Computed values

| compound | symmetry | system | method | remark | result |
|---|---|---|---|---|---|
| Ru at the coincidence-site interface formed by Ir(111) and wurtzite-type AlN(000-1) with N termination | - | most stable solute position, Γ = 1/0.77 atoms/nm², 4:3 interface supercell, twisted by 30°, AlN lattice strained 1% and 1% | DFT (r2SCAN) | an idealized interface, with no sites tried inside the AlN | distance between the ruthenium solute and its closest iridium neighbor 2.62 Å; Bader charge on the Ru solute atom 0.39 e; Hirshfeld-partitioned magnetic moment of solute Ru 0.00 μB; atomic volume of the Ru solute (Voronoi) 13.8 Å^3 |
| Si2Cl6(ads) → SiCl2SiCl3(ads) + Cl(ads) on Si-terminated NbSi2(10-12) at an Cl precoverage of 7.8 nm⁻² | - | slab cell with a surface area of 1.53 nm² | harmonic transition-state theory on optB88-vdW//rev-vdW-DF2 | the same calculation in rev-vdW-DF2 missed its lab check on clean surfaces' barriers; the surface itself rearranges; counts from the reactant's rearranged layer; only an estimate, as no saddle converged; may be too fast, as any rise to the separated fragments isn't counted | log₁₀ of the reaction probability per gas-surface collision at 300 °C, without blocking by the layer -19.9 |
| baddeleyite-type hafnium oxide | - | substitutional lanthanum impurity at the hafnium site paired with an interstitial lithium atom, charge +1, spin 1/2, about C1 symmetry, nucleus: Hf with 7 O at 2.01 to 2.21 Å, 2.21 Å from the atom with the most spin | hybrid DFT (HSE06) | - | N↑ − N↓ in the atom's Voronoi cell -0.005 electrons; integrated d spin density inside the atomic PAW sphere -0.004 electrons |
| adsorbate-free Ir(111) | - | N atom (bonded to 2 C and Zr, and to Ir of the surface; one of 2 alike) of intact adsorbed Zr(NEtMe)4, adsorbed at an areal density of 0.63/nm² | r2SCAN ΔSCF on r2SCAN+rVV10 geometries | its lab check passed, but had no case like this | BE(N 1s) relative to the Fermi edge with single-line experimental calibration 397.81 eV |
| 2H-aluminum nitride | - | substitutional yttrium impurity at the aluminum site paired with a native nitrogen interstitial, q = -1 | DFT (r2SCAN) | such values missed their lab check, which had only other elements | initial-state shift in Al 2p core-electron binding energy (ΔCEBE) from its perfect-crystal value, for a single atom 2.4 Å from the defect center -0.86 eV; initial-state shift in Al 2p core-electron binding energy (ΔCEBE) from its perfect-crystal value, for a single atom 2.5 Å from the defect center -1.02 eV; initial-state shift in Al 2p core-electron binding energy (ΔCEBE) from its perfect-crystal value, for a single atom 3.0 Å from the defect center -1.04 eV; initial-state shift in Al 2p core-electron binding energy (ΔCEBE) from its perfect-crystal value, for a single atom 3.5 Å from the defect center -0.33 eV; initial-state shift in Al 2p core-electron binding energy (ΔCEBE) from its perfect-crystal value, for a single atom 3.8 Å from the defect center -0.41 eV |
| dissociation of adsorbed Al(N(CH3)2)2F into adsorbed Al(N(CH3)2)F and N(CH3)2 on Al/Ru-terminated RuAl(110) | - | - | rev-vdW-DF2 | this method missed its lab check | forward activation barrier from the adsorbed reactant 0.54 eV; transition-state energy referenced to the vapour-phase reactant -2.34 eV |
| reaction Ti(cyclo[CCHCHCHCH])(Cp)* → Ti(Cp)* + cyclo[CCHCHCHCH]* on Si/Ti-terminated Ti5Si3(0001) | - | - | harmonic transition-state theory on RPBE//rev-vdW-DF2 | the program warned about an electronic state; an adsorbate's ring lies on the surface, and has nearly left its metal; the path may rise further; only an estimate, as no saddle converged | log10 of the forward rate constant in s⁻¹ at 200 °C 2.9; log10 of the forward rate constant in s⁻¹ at 300 °C 4.5; log10 of the forward rate constant in s⁻¹ at 400 °C 5.7 |
| α-Al2O3 | R-3c | Si on Al's site next to interstitial O, charge 0, spin 1/2, about C1 symmetry, nucleus: O with 1 Si at 1.70 Å and 3 Al at 1.90 to 2.02 Å, 2.08 Å from the atom with the most spin | DD-PBE0 on HSE06 geometries | this charge is never the stable one | ¹⁷O Fermi contact term -41.5 MHz; anisotropic ¹⁷O hyperfine coupling constant b (A∥ = a + 2b) -7.19 MHz; eQV_zz/h at the ¹⁷O nucleus 2.25 MHz; N↑ − N↓ in the atom's Voronoi cell 0.040 electrons |
| adsorbed Co monomer on N-modified Pt(111) (¼ ML N) | - | - | transition-state theory on RPBE | not checked against measurements; the added element's arrangement is assumed; the prefactor is assumed, and may be tenfold off | surface-diffusion hop rate per path, lowest-barrier direction, 25 °C 150000 s⁻¹; surface-diffusion hop rate per path, lowest-barrier direction, 100 °C 6.5e+06 s⁻¹; surface-diffusion hop rate per path, lowest-barrier direction, 250 °C 5e+08 s⁻¹; surface-diffusion hop rate per path, lowest-barrier direction, 400 °C 6e+09 s⁻¹ |
| α-cristobalite SiO2(101) with 4.9 single silanols per nm² | - | reaction O-Al(NMe2)2* + H2O → O-Al(NMe2)(OH)* + HNMe2 (co-reactant's ligand exchange; following O-H* + Al(NMe2)3 → O-Al(NMe2)2* + HNMe2; the grafted Al is bonded to one O and one OH of the surface), 1.63 nm² cell | r2SCAN+rVV10 | - | zero-point vibrational energy (ZPVE) correction to the barrier from the adsorbed state -0.05 eV; vibrational zero-point contribution to the saddle-point energy relative to the reactants at infinite separation 0.05 eV |
| (0001)-oriented β-Si3N4 with 6.0 NH2 and 6.0 NH surface species per nm² | - | band of the symmetric C-H stretch of CH2 bonded to C and Si (mixed with the symmetric C-H stretch of CH3 bonded to O; one mode per cell) at the reacting site after the step N-H* + Si(nPr)(OMe)3 → N-Si(nPr)(OMe)2* + MeOH, 1.5 nm² per periodic cell | DFT-PBEsol | such values missed their lab check in r2SCAN+rVV10; the product may have lower forms | band position (harmonic approximation) 2919 cm^-1 |
| amorphous In-Zn-O with In:Zn = 1:5 | - | Zn atom (bonded to 4 O; 3.62 Å from the defect) at interstitial H (charge -1; as H on metal; nearest metals Zn at 1.6 Å, Zn at 1.9 Å, Zn at 2.1 Å, Zn at 3.0 Å and Zn at 3.1 Å) | LAK on r2SCAN geometries | such values missed their lab check; a learned potential made the glass; usually not the lowest form at this charge | electric quadrupole interaction constant C_Q(⁶⁷Zn) -16.0 MHz |
| NH-terminated TiN(111) (1 ML of NH on the sites of the next N layer) | - | C atom (in C2H6Al; bonded to 3 H and Al; one of 2 alike) of the adsorbed product of the step N-H* + AlMe3 → N-AlMe2* + CH4, adsorbed at an areal density of 1.08/nm² | RPBE ΔSCF on r2SCAN+rVV10 geometries | its lab check passed, but had no case like this; an idealized termination; the product may have lower forms; the hole is probably overscreened in this small cell | BE(C 1s) relative to the Fermi edge with single-line experimental calibration 283.94 eV |
| SiH2Cl2* dissociation to SiH2Cl* + Cl* over Si-precovered, Si-terminated TaSi2(10-12) (11.8 adatoms/nm²) | - | slab cell with a surface area of 1.53 nm² | optB88-vdW//rev-vdW-DF2 | the same calculation in rev-vdW-DF2 missed its lab check on clean surfaces' barriers; it binds differently on the clean surface | change in apparent activation energy relative to the clean surface, both measured from the gas phase 0.49 eV |
| W(110) with a (2×1) half-layer of O in threefold hollows | - | band of the antisymmetric deformation of CH3 bonded to Si (6 modes per cell) at the reacting site after the step SiMe3(NMe2) → SiMe3* + NMe2*, 1.1 nm² per periodic cell | rev-vdW-DF2 | not checked against measurements; the product may have lower forms | integrated IR absorption intensity per cell, polarised along the surface normal 6.1 km/mol |
| layered hexagonal (held flat) GaN with Mg on 8.33% of the cation sites and Ti on 8.33% of the cation sites | - | clamped to the wurtzite phase's (0001) plane at -2% biaxial strain, one quasi-random Ga40Mg4Ti4N48 cell | DFT (r2SCAN) | not checked against measurements | lattice parameter a 3.146 Å; unit-cell parameter c 5.213 Å |
| amorphous 2:1:1 indium-gallium-zinc oxide | - | In atom (bonded to 4 O at 2.01 to 2.11 Å), non-defective cell, melt-quench realization 8 | HSE06 on r2SCAN geometries | such values missed their lab check, which had only other elements; a learned potential made the glass | ¹¹⁵In quadrupole coupling C_Q (eQV_zz/h) -198 MHz |
| rutile magnesium fluoride | P42/mnm, #136 | substitutional rhodium impurity at the magnesium site | hybrid DFT (HSE06) | - | r_min(Rh–F), charge state q = +2 1.88 Å; displacement of Rh from the lattice site in charge state +2 0.01 Å; r_min(Rh–F), charge state q = +1 1.97 Å; displacement of Rh from the lattice site in charge state +1 0.01 Å; r_min(Rh–F), charge state q = 0 2.02 Å; displacement of Rh from the lattice site in charge state 0 0.01 Å |
| Si(111) with each top Si singly capped by OH, 2.6 OH per nm² of which are replaced by F | - | removal of one surface atom as SiF(g), 1.15 nm² slab cell | rev-vdW-DF2//r2SCAN+rVV10 | not checked against measurements; an upper bound | lowest-energy removal cost among the sites examined, any ligands taken off the surface 5.51 eV |
| amorphous GeSe | - | reaction Ge-Ge + CH3OH → Ge-OCH3 + H-Ge of one molecule with one Ge-Ge bond, at one 2.52 Å bond picked for a low transition state and for a low product, with the attacked Ge bonded to 3 Se and 1 Ge, and the leaving Ge to 2 Se and 2 Ge at angles of 96°, 102° and 140° to the bond | PBE0-D3(BJ) on r2SCAN+rVV10 geometries | the same calculation in r2SCAN+rVV10 missed its lab check on reaction energies; a learned potential made the glass | ΔEr with respect to the isolated gas molecule and the empty glass host (exothermic if < 0) 0.63 eV |
| CH3CH2I* → CH3CHI* + H* step on the (0001) facet of Ru precovered with 2.9 TMM per nm² | - | 1.02 nm² cell, tmm: trimethylenemethane | rev-vdW-DF2 | further bonds break past the saddle | transition-state C–H bond length for the bond being broken 1.56 Å; magnitude of the imaginary vibrational wavenumber at the saddle point, slab kept rigid 1030 cm^-1; net Bader charge of the adsorbate at the transition state -0.08 e; ZPE difference between transition state and initial state -0.17 eV |
| amorphous In-Zn oxide (In:Zn = 1:2) | - | O atom (bonded to 1 In and 3 Zn; 3.90 Å from the defect) at interstitial H (charge +1; as a hydroxyl; nearest metals In at 2.5 Å, In at 2.5 Å, In at 2.6 Å, In at 2.7 Å and In at 3.5 Å) | LAK on r2SCAN geometries | such values missed their lab check; a learned potential made the glass; includes a lasting rearrangement of the glass | ¹⁷O quadrupolar coupling constant C_Q 2.22 MHz |
| cubic zirconium carbide | Fm-3m, #225 | interstitial iridium atom | DFT (r2SCAN) | not checked against measurements; it pushes an atom of C off its site | dissolution energy of Ir, referenced to bulk Ir 6.97 eV |
| O-site F dopant in amorphous InGaZnO (In/Ga/Zn = 5/1/6) | - | O site, original bond lengths 1.90 Å (Ga), 1.97 Å (Zn), 2.11 Å (In), 2.12 Å (Zn) | HISS | a learned potential made the glass; not checked against measurements; one site in one model | Fermi level, counted upwards from the conduction band minimum, at which the ion takes two electrons and parts into a neutral O vacancy and a distant ion (charge +1) 0.63 eV |